cupric oxide (CuO) (P4_2/m) (temperature: 300, grain: 50) was studied in r²SCAN+U, where its share of the heat-carrying phonons' scattering that is by four-phonon collisions at 300 K by the Boltzmann equation in r2SCAN+U equals 4.0 %, its free path beyond which half of the heat is carried at 300 K by the Boltzmann equation in r2SCAN+U equals 106.3 nm and its share of the lattice thermal conductivity in r2SCAN+U at 300 K that is left in grains of 50 nm equals 41 %.
NiMgO2 (R-3m) (temperature: 300) was studied in r²SCAN+U, where its share of the heat-carrying phonons' scattering that is by four-phonon collisions at 300 K by the Boltzmann equation in r2SCAN+U equals 6.0 % and its free path beyond which half of the heat is carried at 300 K by the Boltzmann equation in r2SCAN+U equals 48.0 nm.
Within r²SCAN+U, Zn3MnO4 (I-42m) (temperature: 300) is found to have a share of the heat-carrying phonons' scattering that is by four-phonon collisions at 300 K by the Boltzmann equation in r2SCAN+U of 15.4 %, a free path beyond which half of the heat is carried at 300 K by the Boltzmann equation in r2SCAN+U of 106.3 nm and a rise in the lattice thermal conductivity in r2SCAN+U at 300 K with one isotope of each element of 6.9 %.